First-principles data

compound & case & method & remark & result \\
\hline
bare TiN(100) & reaction C8H11O2Si* + H2 → C8H12O2Si + H* at a full inhibitor layer of trimethoxy(phenyl)silane (bound by SiPh(OMe)3 → SiC8H11O2* + CH3O*; 1.1 per nm²), 1.78 nm² cell & rev-vdW-DF2//r2SCAN+rVV10 & r2SCAN+rVV10 missed its lab check on layers' densities and losses; its electronic state is in doubt; other bonds change too & ΔE‡ (from the adsorbed state) 2.08 eV; TS energy relative to separated reactants 1.95 eV; reaction energy from the separated reactants to the adsorbed products 1.36 eV; product desorption energy 0.84 eV \\
dimerized Si(100)-(2×1) slab bearing one OH per dimer along one side of the row and one H per dimer along the other & reaction O-H* + RuCp2 → O-Ru(C5H5)* + CpH (RuCp2 = bis(cyclopentadienyl)ruthenium), 1.18 nm² cell & r2SCAN+rVV10 & - & d_Ru-O (new bond, product state) 1.88 Å \\
amorphous SiO$_2$ with 4.1 OH/nm² & MoO2Cl2 adsorbed on a full inhibitor layer of (dimethylamino)dimethyl(3,3,3-trifluoropropyl)silane (bound by SiMe2(C2H4CF3)(NMe2) + H* → SiC5H10F3* + C2H7N; 2.1 per nm²), less one molecule per cell,, 1.45 nm² cell & HSE06-D3(BJ)//r2SCAN+rVV10 & not checked against measurements; one patch of a glass that a learned potential made; the slab has a lower form & adsorption energy of the intact molecule, negative when bound -0.87 eV \\
w-CoO(0001) with a bridging OH density of 5.7 × 10¹⁴ cm⁻² (Co native oxide model) & reaction Ru(tmm)(CO)3 → C7H5O3Ru* + H* (by C-H scission; Ru(tmm)(CO)3 = tricarbonyl(trimethylenemethane)ruthenium) at a full inhibitor layer of ethanol (bound by EtOH + OH* → C2H5O* + H2O; 5.7 per nm²), 1.40 nm² cell & rev-vdW-DF2//r2SCAN+rVV10 & not checked against measurements; the inhibitors move aside, over an unknown barrier; this method nearly closes the oxide's gap & reaction energy from the separated reactants to the adsorbed products 2.68 eV \\
clean (111) facet of Cu & bis(ethylcyclopentadienyl)ruthenium adsorbed on a full inhibitor layer of p-toluidine (bound by toluidine → C7H8N* + ½ H2; 4.0 per nm²), less one molecule per cell,, 1.48 nm² cell & optB88-vdW//r2SCAN+rVV10 & not checked against measurements & adsorption energy of the intact molecule, negative when bound -1.02 eV \\
clean (110) facet of W & HfCl4 adsorbed on a full inhibitor layer of butylsilane (bound by SiH3(nBu) → SiC4H11* + ½ H2; 4.7 per nm²), 1.48 nm² cell & rev-vdW-DF2//r2SCAN+rVV10 & not checked against measurements & adsorption energy of the intact molecule, negative when bound -0.31 eV \\
amorphous WO3 with 4.1 OH per nm² (a model of tungsten's native oxide), carrying the product of O-H* + Ru(EtCp)(dmpd) → O-Ru(EtCp)* + Hdmpd & H2 adsorbed, 1.46 nm² cell & rev-vdW-DF2//r2SCAN+rVV10 & not checked against measurements; one patch of a glass that a learned potential made; the precursor's own reaction is doubtful & adsorption energy of the intact molecule, negative when bound -0.36 eV \\
amorphous HfO$_2$ with 6.7 OH/nm² & reaction O-H* + Hf(NMe2)4 → O-Hf(NMe2)3* + HNMe2 (Hf(NMe2)4 = tetrakis(dimethylamido)hafnium) at a full inhibitor layer of butyl(dimethylamino)dimethylsilane (bound by SiMe2(nBu)(NMe2) + H* → SiC6H15* + C2H7N; 2.5 per nm²), 1.19 nm² cell & HSE06-D3(BJ)//r2SCAN+rVV10 & not checked against measurements; a surface atom is drawn up, over an unknown barrier; one patch of a glass that a learned potential made & reaction energy from the separated reactants to the adsorbed products 1.43 eV \\
bare Ru(0001) & tricarbonyl(trimethylenemethane)ruthenium adsorbed on a full inhibitor layer of phenol (bound by phenol → C6H5O* + ½ H2; 2.5 per nm²), 1.57 nm² cell & r2SCAN+rVV10 & - & d$_{min}$(H_molecule–O_inhibitor) 2.30 Å; h(Ru) of the precursor above the uppermost heavy atom of the unperturbed layer 3.8 Å; net Bader charge on the adsorbed molecule -0.01 e \\
bare Mo(110) & AlCl3 adsorbed on a full inhibitor layer of aniline (bound by aniline → C6H6N* + ½ H2; 2.6 per nm²), less one molecule per cell,, 1.54 nm² cell & r2SCAN+rVV10 & not checked against measurements & adsorption energy of the intact molecule, negative when bound -3.31 eV \\
amorphous MoO$_3$ with 4.1 OH/nm² (model of the native oxide on Mo) & bis(ethylcyclopentadienyl)ruthenium adsorbed on a full inhibitor layer of butanethiol (bound by BuSH + OH* → C4H9S* + H2O; 4.1 per nm²), less one molecule per cell,, 1.46 nm² cell & HSE06-D3(BJ)//r2SCAN+rVV10 & not checked against measurements; one patch of a glass that a learned potential made & adsorption energy of the intact molecule, negative when bound -0.83 eV \\
amorphous Al$_2$O$_3$ with 7.2 OH/nm² & reaction O-H* + ZnEt2 → O-ZnEt* + C2H6 (ZnEt2 = diethylzinc) at a full inhibitor layer of aniline (bound by aniline + OH* → C6H6N* + H2O; 4.5 per nm²), 1.11 nm² cell, gas at 10 Pa & transition-state theory on rev-vdW-DF2//r2SCAN+rVV10 & not checked against measurements; one patch of a glass that a learned potential made; the slab has a lower form; with estimated vibrations & log₁₀ of the net reaction rate per surface site (s⁻¹) at 150 °C, side reactions ignored -21.7; log₁₀ of the net reaction rate per surface site (s⁻¹) at 250 °C, side reactions ignored -17.8; log₁₀ of the net reaction rate per surface site (s⁻¹) at 350 °C, side reactions ignored -15.1 \\
H-passivated Ge(100)-2×1 with each dimer atom bonded to one H & MoCl5 adsorbed, 1.28 nm² cell & r2SCAN+rVV10 & an electron probably moves on adsorption & difference in cell dipole moment, after minus before adsorption (positive if its positive end points outward) -0.79 e Å; adsorption-energy ZPE correction 0.01 eV; molar entropy of adsorption (harmonic) at 250 °C and 1 bar -172 J/(mol K) \\
(0001)-oriented β-Si$_3$N$_4$ surface functionalized with chlorine at 6.0 atoms/nm² and NH at 6.0 groups/nm² & bis(ethylcyclopentadienyl)ruthenium adsorbed, 1.50 nm² cell & transition-state theory on ωB97M-V//r2SCAN+rVV10 & not checked against measurements & Arrhenius activation energy E$_a$,des for desorption of the intact molecule, T = 250 °C 0.56 eV; 150 °C rate constant for desorption as the intact molecule, as log10(k/s⁻¹) 10.5; 250 °C rate constant for desorption as the intact molecule, as log10(k/s⁻¹) 11.7; 350 °C rate constant for desorption as the intact molecule, as log10(k/s⁻¹) 12.6 \\
clean (0001) facet of Co & reaction MoO2Cl2 → MoO2Cl* + Cl* at a full inhibitor layer of butylphosphonic acid (bound by BuPO3H2 → PC4H10O3* + ½ H2; 5.4 per nm²), 1.47 nm² cell & rev-vdW-DF2//r2SCAN+rVV10 & not checked against measurements; the inhibitors move aside, over an unknown barrier & reaction energy from the separated reactants to the adsorbed products 1.82 eV \\
distorted cubic TaN(100), bare & reaction Mo(PhEt)2 → C16H19Mo* + H* (by C-H scission, on the surface's metal atoms; Mo(PhEt)2 = bis(ethylbenzene)molybdenum), 1.54 nm² cell & RPBE//r2SCAN+rVV10 & r2SCAN+rVV10 missed its lab check on barriers; a higher saddle may lie on the way; a structure isn't fully relaxed; its electronic state is in doubt; the adsorbed molecule has a nearly broken bond; the ideal slab's distortion is peculiar to this cell & ΔE‡ (from the adsorbed state) 0.65 eV \\